formula, space group, system, theory, remark, result
BaIrNiAs2(100) surface, I-4m2, slab thickness = 6.0 Å, HSE06, -, calculated band gap 0.00 eV
Sn3Ge2, C2, "As-on-Sn substitution (As(Sn)) (site 1 of 6), 1 in every 18 substituted", HSE06, -, substitution energy 0.32 eV
MgZnSi2O6, C2/c, -, r2SCAN+rVV10, -, hole mass (harmonic mean over directions) 4.457 m_e
Mn6Ga5Al(010) surface, Cmmm, slab thickness = 17.1 Å, PBEsol, -, magnetic moment 1.24 μB/atom
L12 Ni3Ge, Pm-3m, -, PBEsol, -, density of states within about 0.4 eV of the Fermi level 0.694 states/eV per atom
Ta4SnC2P, P-6m2, -, PET-MAD-S 1.6 (machine-learned potential), -, elastic constant C44 91.01 GPa; Poisson's ratio (Hill average) 0.288; longitudinal speed of sound in a polycrystal 4.652 km/s; transverse speed of sound in a polycrystal 2.537 km/s; elastic Debye temperature 343.9 K
KIn2ClBr2, I4/mmm, "(110) surface, 9.6 Å film", PET-MAD-S 1.6 (machine-learned potential), -, surface energy 0.09 J/m2
Y5IrZn4, P4/mmm, -, r2SCAN, -, lattice constant a 3.529 Å; lattice constant c 17.72 Å; density 6.760 g/cm³; mean distance to the nearest neighbour 3.038 Å; shortest distance between two atoms 2.975 Å
La6Sc3CoPt5, Cmmm, close pair, r2SCAN, -, shortest distance between the two Co atoms 3.254 Å
NbMo3Se6Te2, P1, "Cl-on-Se substitution (Cl(Se)) (site 1 of 6), 1 in every 12 substituted", r2SCAN+D3(BJ)-ATM, doubtful: it includes the strain energy of another functional's geometry, substitution energy 0.46 eV
K2LiInAs2(110) surface, Cmce, slab thickness = 14.8 Å, PBEsol+D3(BJ), doubtful: it includes the strain energy of another functional's geometry, surface energy 0.77 J/m2
Ti6Ru7Al16, Fm-3m, "neutral Al-on-Ti antisite, 29-atom cell", MGGAC, -, density of states within about 0.4 eV of the Fermi level 0.445 states/eV per atom